Calculated properties

crystal & space group & case & functional & remark & result \\
\hline
InSnSe3 & P-1 & - & optPBE-vdW & - & calculated band gap 0.00 eV \\
C2NH8Br & P21/m & - & DSH & - & calculated width of the largest electronic gap close to EF 8.202 eV; calculated ε(lowest unoccupied) − ε(highest occupied) 8.202 eV \\
CaS5Sn2 & Pmmn & neutral missing S atom (VS) (4-fold site), 32-site supercell, all Δμ = 0 relative to the elemental phases & PBEsol+D3(BJ) & doubtful: it includes the strain energy of another functional's geometry & formation energy E_f 1.99 eV \\
AlTaY & P4/nmm & neutral missing Y atom (VY), supercell size: 24 atoms & PBEsol & - & density of states N(E) averaged over approximately EF ± 0.4 eV 0.941 states/eV per atom \\
Nb2S & C2/m & N on the S site (NS) (site 1 of 2), 1/12 substitution & r²SCAN+SOC & - & density of states N(E) averaged over approximately EF ± 0.4 eV 0.535 states/eV per atom \\
SeSr6Te5 & C2/m & - & evGW0@r²SCAN & - & calculated width of the largest electronic gap close to EF 3.011 eV; calculated ε(lowest unoccupied) − ε(highest occupied) 3.011 eV \\
ordered Si0.5Ge0.5 & Cm & (010) slab, 5.9 Å film with H-terminated surfaces & HSE06@PBE & - & conduction band minimum below the vacuum level 2.95 eV \\
Ga5RuY & P4/mmm & neutral Ru on the Y site (RuY), supercell size: 28 atoms & r2SCAN & - & average outward displacement of the defect's nearest neighbors -0.103 Å; maximum host-atom displacement Δr_max 0.109 Å \\
Ba2Si & P31m & Bi on the Si site (BiSi) (3-fold site), 1/9 substitution & r²SCAN+D3(BJ) & - & energy of substitution -1.57 eV \\
Sb2Te3 & - & 2D sheet & LAK & - & VBM depth below vacuum 5.11 eV \\
Cs3O4RbRh & Cm & - & HSE06 & - & crystal density 4.941 g cm⁻³; nearest-neighbor distance averaged over all atoms 2.353 Å; cell parameter a 10.42 Å; cell length b 6.680 Å; c 6.734 Å; β angle of the conventional unit cell 111.0 deg \\
O5TaV & Pnma & Pb on the vanadium site (Pb_{V}), 1/4 substitution & PBEsol & - & M_tot per cell 1 Bohr magnetons; largest local magnetic moment (spin contribution) 0.434 Bohr magnetons \\